Simulation summary

Task: estimate the r2SCAN+rVV10 result for Sc2BiO [P4/nmm].
Answer: bulk elastic modulus 98 GPa

Q: What does r2SCAN+rVV10 give for Nd4O4Se3 [Amm2]?
A: The bulk elastic modulus is 91 GPa.